When the CrB-type yttrium monosilicide(100) surface (6.4 Å thin film) is calculated with PET-OMAD-S (machine-learned potential), the surface energy per unit area is 1.56 J/m².
We ran vdW-DF-cx on an atomically thin sheet of Bi2InSbS2Te4 (Pm) (1 monolayer) (remark: doubtful: it includes the strain energy of another functional's geometry) and found that its E_form is -0.24 eV atom⁻¹.
We ran LDA on Ti2NbAl8 (Cm) and found that its DOS near EF (about ±0.4 eV) is 0.461 states/eV per atom.
When ordered SrSe0.75S0.25 (Pm-3m) is calculated with r2SCAN+D3(BJ), the electron band mass is 0.39 mₑ.
When an atomically thin sheet of antimony trisulfide (Sb2S3) (P-3m1) (number of layers: 2) is calculated with PBE+D3(BJ), the mean nearest-neighbor separation is 2.705 Å, the geometric thickness (center to center of the outermost atoms) is 15.80 Å and the average interlayer spacing is 9.302 Å.
When an atomically thin sheet of PbZnSe2 (R3m) (1 monolayer) is calculated with LDA, the EA is 4.78 eV.
We ran PBE on the (10-10) surface of TaNbC2 (R-3m) (5.5 Å film) and found that its mean nearest-neighbor separation is 2.051 Å, its slab thickness between the outermost nuclei is 4.329 Å and its minimum nearest-neighbour distance is 2.016 Å.
When the CrCoCu(110) surface (Imm2) (10.1 Å thin film) is calculated with PBE (remark: doubtful), the work function φ is 4.91 eV.
When an atomically thin sheet of SrSbSe2F (P4/nmm) (number of layers: 2) is calculated with r2SCAN+D3(BJ), the mean nearest-neighbor separation is 2.584 Å, the geometric thickness (center to center of the outermost atoms) is 25.60 Å and the average interlayer spacing is 14.30 Å.
When a neutral Se-on-S antisite in Hf3SSe4Te (P3m1) (36-atom cell, from the pure elements) is calculated with PET-OMAD-S (machine-learned potential) (remark: doubtful: it includes the strain energy of another functional's geometry), the energy of formation is 0.41 eV.
We ran MACE-MPA-0 (machine-learned potential) on a neutral Co vacancy in MnFeCoNi5 (P4/mmm) (32-atom cell, from the pure elements) and found that its energy of formation is 1.60 eV.
When the Zintl phase sodium thallide(001) surface (9.6 Å thin film) is calculated with PBE, the surface energy per unit area is 0.35 J/m².
We ran r2SCAN+rVV10 on Co3Ir (P6_3/mmc) and found that its DOS near EF (about ±0.2 eV) is 0.813 states/eV per atom, its spin polarization ratio near the Fermi energy is -52.64 % and its largest local spin magnetic moment μ_spin is 1.960 μB.
We ran PBE+D3 on the ordered Cd0.25Hg0.25Zn0.5S(010) surface (Cm) (7.9 Å thin film) (remark: doubtful: it includes the strain energy of another functional's geometry) and found that its surface energy per unit area is 0.45 J/m².
When ordered InP0.25As0.75 (Pmm2) is calculated with PET-OMat-S (machine-learned potential), the frequency of the highest optical mode at Γ in the computed cell is 287.3 cm-1.
We ran PBEsol on the Pt2Sn3(0001) surface (P6_3/mmc) (13.0 Å thin film) and found that its surface energy per unit area is 0.88 J/m².